Simulation summary

a pair of neutral Zn and Kr atoms in vacuum (lowest potential curve found, separated-atom asymptote set to zero) was studied in scalar-relativistic PBE0 (remark: not checked against measurements), where its pair interaction energy at an interatomic distance of 1.2 Å equals 52.02 eV, its pair interaction energy at an interatomic distance of 1.3 Å equals 35.14 eV, its pair interaction energy at an interatomic distance of 1.4 Å equals 23.99 eV, its pair interaction energy at an interatomic distance of 1.5 Å equals 16.55 eV, its pair interaction energy at an interatomic distance of 1.6 Å equals 11.58 eV and its pair interaction energy at an interatomic distance of 1.8 Å equals 5.930 eV.
a pair of neutral Ba and Hg atoms in vacuum (lowest potential curve found, separated-atom asymptote set to zero) was studied in scalar-relativistic MP2 (remark: not checked against measurements), where its pair interaction energy at an interatomic distance of 3 Å equals 0.450 eV, its pair interaction energy at an interatomic distance of 3.25 Å equals 0.125 eV and its pair interaction energy at an interatomic distance of 3.5 Å equals -0.016 eV.
a pair of neutral Sr and Os atoms in vacuum (lowest potential curve found, separated-atom asymptote set to zero) was studied in scalar-relativistic r2SCAN (remark: not checked against measurements), where its pair interaction energy at an interatomic distance of 0.35 Å equals 9774.7 eV, its pair interaction energy at an interatomic distance of 0.4 Å equals 6722.1 eV, its pair interaction energy at an interatomic distance of 0.45 Å equals 4729.6 eV, its pair interaction energy at an interatomic distance of 0.5 Å equals 3351.3 eV, its pair interaction energy at an interatomic distance of 0.6 Å equals 1769.7 eV and its pair interaction energy at an interatomic distance of 0.7 Å equals 1013.4 eV.
a pair of neutral O and Ba atoms in vacuum (lowest potential curve found, separated-atom asymptote set to zero) was studied in scalar-relativistic Hartree-Fock (remark: not checked against measurements), where its pair interaction energy at an interatomic distance of 1.1 Å equals 40.85 eV, its pair interaction energy at an interatomic distance of 1.2 Å equals 22.93 eV, its pair interaction energy at an interatomic distance of 1.3 Å equals 12.26 eV, its pair interaction energy at an interatomic distance of 1.4 Å equals 5.919 eV, its pair interaction energy at an interatomic distance of 1.5 Å equals 2.167 eV and its pair interaction energy at an interatomic distance of 1.6 Å equals -0.034 eV.
a pair of neutral Mn and Nb atoms in vacuum (lowest potential curve found, separated-atom asymptote set to zero) was studied in scalar-relativistic MP2 (remark: not checked against measurements; less sure, as one determinant describes the pair poorly), where its pair interaction energy at an interatomic distance of 1.1 Å equals 48.81 eV.
a pair of neutral Ar and Kr atoms in vacuum (lowest potential curve found, separated-atom asymptote set to zero) was studied in scalar-relativistic PBE0 (remark: the same calculation in r2SCAN missed its lab check on noble gases' repulsion below 80 eV), where its pair interaction energy at an interatomic distance of 1.8 Å equals 11.25 eV, its pair interaction energy at an interatomic distance of 2 Å equals 6.094 eV, its pair interaction energy at an interatomic distance of 2.2 Å equals 3.219 eV, its pair interaction energy at an interatomic distance of 2.4 Å equals 1.660 eV, its pair interaction energy at an interatomic distance of 2.6 Å equals 0.835 eV and its pair interaction energy at an interatomic distance of 2.8 Å equals 0.409 eV.
Within scalar-relativistic r2SCAN, a pair of neutral Br and La atoms in vacuum (lowest potential curve found, separated-atom asymptote set to zero) (remark: not checked against measurements; r2SCAN's free La atom has a configuration that isn't the lowest in CCSD(T)) is found to have a pair interaction energy at an interatomic distance of 1.8 Å of 8.184 eV, a pair interaction energy at an interatomic distance of 2 Å of 0.948 eV, a pair interaction energy at an interatomic distance of 2.2 Å of -2.601 eV and a pair interaction energy at an interatomic distance of 2.4 Å of -4.203 eV.
an isolated pair of neutral Cl and Ti atoms (lowest electronic state found, relative to the separate atoms) was studied in scalar-relativistic CCSD(T) (remark: not checked against measurements), where its pair interaction energy at an interatomic distance of 1.1 Å equals 49.64 eV, its pair interaction energy at an interatomic distance of 1.2 Å equals 32.27 eV, its pair interaction energy at an interatomic distance of 1.3 Å equals 20.21 eV, its pair interaction energy at an interatomic distance of 1.4 Å equals 11.95 eV, its pair interaction energy at an interatomic distance of 1.5 Å equals 6.254 eV and its pair interaction energy at an interatomic distance of 1.8 Å equals -1.924 eV.
a pair of neutral Kr and Au atoms in vacuum (lowest potential curve found, separated-atom asymptote set to zero) was studied in scalar-relativistic ωB97M-V (remark: not checked against measurements), where its pair interaction energy at an interatomic distance of 0.8 Å equals 628.3 eV, its pair interaction energy at an interatomic distance of 0.9 Å equals 386.7 eV, its pair interaction energy at an interatomic distance of 1 Å equals 240.6 eV, its pair interaction energy at an interatomic distance of 1.1 Å equals 152.3 eV, its pair interaction energy at an interatomic distance of 1.2 Å equals 97.96 eV and its pair interaction energy at an interatomic distance of 1.3 Å equals 63.82 eV.
Within scalar-relativistic ωB97M-V, a pair of neutral Ru and Ba atoms in vacuum (lowest potential curve found, separated-atom asymptote set to zero) (remark: not checked against measurements) is found to have a pair interaction energy at an interatomic distance of 0.35 Å of 9057.6 eV, a pair interaction energy at an interatomic distance of 0.4 Å of 6264.0 eV, a pair interaction energy at an interatomic distance of 0.45 Å of 4523.4 eV, a pair interaction energy at an interatomic distance of 0.5 Å of 3350.4 eV, a pair interaction energy at an interatomic distance of 0.6 Å of 1895.6 eV and a pair interaction energy at an interatomic distance of 0.7 Å of 1095.1 eV.
Within scalar-relativistic MP2, an isolated pair of neutral Ar and As atoms (lowest electronic state found, relative to the separate atoms) (remark: not checked against measurements) is found to have a pair interaction energy at an interatomic distance of 2.6 Å of 0.791 eV, a pair interaction energy at an interatomic distance of 2.8 Å of 0.413 eV, a pair interaction energy at an interatomic distance of 3 Å of 0.205 eV, a pair interaction energy at an interatomic distance of 3.25 Å of 0.073 eV and a pair interaction energy at an interatomic distance of 3.5 Å of 0.017 eV.
Within scalar-relativistic CCSD(T), a pair of neutral Cs and Ir atoms in vacuum (lowest potential curve found, separated-atom asymptote set to zero) (remark: not checked against measurements; lacks spin-orbit coupling, which matters here) is found to have a pair interaction energy at an interatomic distance of 1.2 Å of 136.3 eV, a pair interaction energy at an interatomic distance of 1.3 Å of 86.20 eV, a pair interaction energy at an interatomic distance of 1.4 Å of 54.28 eV, a pair interaction energy at an interatomic distance of 1.5 Å of 33.72 eV, a pair interaction energy at an interatomic distance of 1.6 Å of 20.41 eV and a pair interaction energy at an interatomic distance of 1.8 Å of 6.322 eV.
Within scalar-relativistic PBE0, a pair of neutral Be and Cu atoms in vacuum (lowest potential curve found, separated-atom asymptote set to zero) (remark: not checked against measurements) is found to have a pair interaction energy at an interatomic distance of 1.4 Å of 2.186 eV, a pair interaction energy at an interatomic distance of 1.5 Å of 0.806 eV, a pair interaction energy at an interatomic distance of 1.6 Å of -0.125 eV and a pair interaction energy at an interatomic distance of 1.8 Å of -1.108 eV.
Within scalar-relativistic PBE0, a pair of neutral Ir and Pt atoms in vacuum (lowest potential curve found, separated-atom asymptote set to zero) (remark: not checked against measurements; lacks spin-orbit coupling, which matters here) is found to have a pair interaction energy at an interatomic distance of 1.8 Å of 2.567 eV, a pair interaction energy at an interatomic distance of 2 Å of -1.810 eV and a pair interaction energy at an interatomic distance of 2.2 Å of -3.004 eV.
a pair of neutral S and Nb atoms in vacuum (lowest potential curve found, separated-atom asymptote set to zero) was studied in scalar-relativistic r2SCAN (remark: not checked against measurements), where its pair interaction energy at an interatomic distance of 0.5 Å equals 1226.6 eV, its pair interaction energy at an interatomic distance of 0.6 Å equals 702.2 eV, its pair interaction energy at an interatomic distance of 0.7 Å equals 435.0 eV, its pair interaction energy at an interatomic distance of 0.8 Å equals 278.7 eV, its pair interaction energy at an interatomic distance of 0.9 Å equals 178.5 eV and its pair interaction energy at an interatomic distance of 1 Å equals 113.2 eV.
Within scalar-relativistic r2SCAN, an isolated pair of neutral Mn and Lu atoms (lowest electronic state found, relative to the separate atoms) (remark: not checked against measurements) is found to have a pair interaction energy at an interatomic distance of 2.2 Å of -0.823 eV.
a pair of neutral Cr and Au atoms in vacuum (lowest potential curve found, separated-atom asymptote set to zero) was studied in scalar-relativistic PBE0 (remark: not checked against measurements), where its pair interaction energy at an interatomic distance of 0.7 Å equals 736.0 eV, its pair interaction energy at an interatomic distance of 0.8 Å equals 424.9 eV, its pair interaction energy at an interatomic distance of 0.9 Å equals 255.0 eV, its pair interaction energy at an interatomic distance of 1 Å equals 157.4 eV, its pair interaction energy at an interatomic distance of 1.1 Å equals 99.07 eV and its pair interaction energy at an interatomic distance of 1.2 Å equals 63.66 eV.
Within scalar-relativistic Hartree-Fock, a pair of neutral Al and Cs atoms in vacuum (lowest potential curve found, separated-atom asymptote set to zero) (remark: not checked against measurements) is found to have a pair interaction energy at an interatomic distance of 2 Å of 6.035 eV, a pair interaction energy at an interatomic distance of 2.2 Å of 3.370 eV, a pair interaction energy at an interatomic distance of 2.4 Å of 1.840 eV, a pair interaction energy at an interatomic distance of 2.6 Å of 0.927 eV and a pair interaction energy at an interatomic distance of 2.8 Å of 0.388 eV.
Within scalar-relativistic CCSD(T), the isolated neutral Cs–Cs diatomic system (lowest potential curve found, separated-atom asymptote set to zero) (remark: not checked against measurements) is found to have a pair interaction energy at an interatomic distance of 4 Å of -0.229 eV.
Within scalar-relativistic CCSD(T), a pair of neutral Cr and Ni atoms in vacuum (lowest potential curve found, separated-atom asymptote set to zero) (remark: not checked against measurements) is found to have a pair interaction energy at an interatomic distance of 1.2 Å of 22.36 eV, a pair interaction energy at an interatomic distance of 1.4 Å of 7.701 eV and a pair interaction energy at an interatomic distance of 2 Å of -0.812 eV.
Within scalar-relativistic LDA, an isolated pair of neutral Sb and Ta atoms (lowest electronic state found, relative to the separate atoms) (remark: not checked against measurements; lacks spin-orbit coupling, which matters here) is found to have a pair interaction energy at an interatomic distance of 1.1 Å of 182.1 eV, a pair interaction energy at an interatomic distance of 1.2 Å of 119.0 eV, a pair interaction energy at an interatomic distance of 1.3 Å of 77.67 eV, a pair interaction energy at an interatomic distance of 1.4 Å of 50.39 eV, a pair interaction energy at an interatomic distance of 1.5 Å of 32.53 eV and a pair interaction energy at an interatomic distance of 1.6 Å of 20.63 eV.
Within scalar-relativistic LDA, an isolated pair of neutral Tc and Cd atoms (lowest electronic state found, relative to the separate atoms) (remark: not checked against measurements) is found to have a pair interaction energy at an interatomic distance of 0.35 Å of 8200.7 eV, a pair interaction energy at an interatomic distance of 0.4 Å of 5617.7 eV, a pair interaction energy at an interatomic distance of 0.45 Å of 4003.0 eV, a pair interaction energy at an interatomic distance of 0.5 Å of 2956.5 eV, a pair interaction energy at an interatomic distance of 0.6 Å of 1692.2 eV and a pair interaction energy at an interatomic distance of 0.7 Å of 982.9 eV.
the isolated neutral Zr–Zr diatomic system (lowest potential curve found, separated-atom asymptote set to zero) was studied in scalar-relativistic ωB97M-V (remark: not checked against measurements), where its pair interaction energy at an interatomic distance of 1.4 Å equals 29.85 eV, its pair interaction energy at an interatomic distance of 1.5 Å equals 17.31 eV, its pair interaction energy at an interatomic distance of 1.6 Å equals 9.240 eV, its pair interaction energy at an interatomic distance of 1.8 Å equals 1.219 eV, its pair interaction energy at an interatomic distance of 2 Å equals -1.430 eV and its pair interaction energy at an interatomic distance of 2.2 Å equals -1.956 eV.
Within scalar-relativistic CCSD(T), a pair of neutral La and W atoms in vacuum (lowest potential curve found, separated-atom asymptote set to zero) (remark: not checked against measurements; lacks spin-orbit coupling, which matters here; less sure, as one determinant describes the pair poorly) is found to have a pair interaction energy at an interatomic distance of 2.2 Å of -2.811 eV.
a pair of neutral K and Os atoms in vacuum (lowest potential curve found, separated-atom asymptote set to zero) was studied in scalar-relativistic CCSD(T) (remark: not checked against measurements; lacks spin-orbit coupling, which matters here), where its pair interaction energy at an interatomic distance of 1 Å equals 141.3 eV, its pair interaction energy at an interatomic distance of 1.1 Å equals 89.63 eV, its pair interaction energy at an interatomic distance of 1.2 Å equals 57.86 eV, its pair interaction energy at an interatomic distance of 1.3 Å equals 37.64 eV, its pair interaction energy at an interatomic distance of 1.4 Å equals 24.48 eV and its pair interaction energy at an interatomic distance of 1.5 Å equals 15.55 eV.
a pair of neutral Mo and Os atoms in vacuum (lowest potential curve found, separated-atom asymptote set to zero) was studied in scalar-relativistic CCSD(T) (remark: not checked against measurements; lacks spin-orbit coupling, which matters here), where its pair interaction energy at an interatomic distance of 1.2 Å equals 79.92 eV, its pair interaction energy at an interatomic distance of 1.3 Å equals 45.81 eV, its pair interaction energy at an interatomic distance of 1.4 Å equals 24.84 eV, its pair interaction energy at an interatomic distance of 1.5 Å equals 12.06 eV and its pair interaction energy at an interatomic distance of 2 Å equals -3.210 eV.
Within scalar-relativistic ωB97M-V, a pair of neutral In and Sn atoms in vacuum (lowest potential curve found, separated-atom asymptote set to zero) (remark: not checked against measurements) is found to have a pair interaction energy at an interatomic distance of 0.8 Å of 691.6 eV, a pair interaction energy at an interatomic distance of 0.9 Å of 440.6 eV, a pair interaction energy at an interatomic distance of 1 Å of 284.5 eV, a pair interaction energy at an interatomic distance of 1.1 Å of 183.0 eV, a pair interaction energy at an interatomic distance of 1.2 Å of 117.5 eV and a pair interaction energy at an interatomic distance of 1.3 Å of 75.65 eV.
the isolated neutral Y–Y diatomic system (lowest potential curve found, separated-atom asymptote set to zero) was studied in scalar-relativistic PBE0 (remark: not checked against measurements), where its pair interaction energy at an interatomic distance of 2.2 Å equals 0.126 eV, its pair interaction energy at an interatomic distance of 2.4 Å equals -0.540 eV and its pair interaction energy at an interatomic distance of 2.6 Å equals -1.055 eV.
Within scalar-relativistic MP2, a pair of neutral P and Lu atoms in vacuum (lowest potential curve found, separated-atom asymptote set to zero) (remark: not checked against measurements) is found to have a pair interaction energy at an interatomic distance of 1.8 Å of 0.681 eV, a pair interaction energy at an interatomic distance of 2 Å of -2.212 eV and a pair interaction energy at an interatomic distance of 2.2 Å of -3.157 eV.
a pair of neutral Cl and V atoms in vacuum (lowest potential curve found, separated-atom asymptote set to zero) was studied in scalar-relativistic Hartree-Fock (remark: not checked against measurements), where its pair interaction energy at an interatomic distance of 1.1 Å equals 50.25 eV, its pair interaction energy at an interatomic distance of 1.2 Å equals 34.72 eV, its pair interaction energy at an interatomic distance of 1.3 Å equals 23.06 eV, its pair interaction energy at an interatomic distance of 1.4 Å equals 15.02 eV, its pair interaction energy at an interatomic distance of 1.5 Å equals 9.236 eV and its pair interaction energy at an interatomic distance of 1.6 Å equals 5.008 eV.
Within scalar-relativistic CCSD(T), a pair of neutral He and Y atoms in vacuum (lowest potential curve found, separated-atom asymptote set to zero) (remark: not checked against measurements) is found to have a pair interaction energy at an interatomic distance of 0.7 Å of 77.60 eV, a pair interaction energy at an interatomic distance of 0.8 Å of 50.59 eV, a pair interaction energy at an interatomic distance of 0.9 Å of 34.13 eV, a pair interaction energy at an interatomic distance of 1 Å of 23.37 eV, a pair interaction energy at an interatomic distance of 1.1 Å of 16.03 eV and a pair interaction energy at an interatomic distance of 1.2 Å of 10.93 eV.
a pair of neutral C and Hf atoms in vacuum (lowest potential curve found, separated-atom asymptote set to zero) was studied in scalar-relativistic CCSD(T) (remark: not checked against measurements), where its pair interaction energy at an interatomic distance of 0.6 Å equals 365.5 eV and its pair interaction energy at an interatomic distance of 0.7 Å equals 209.4 eV.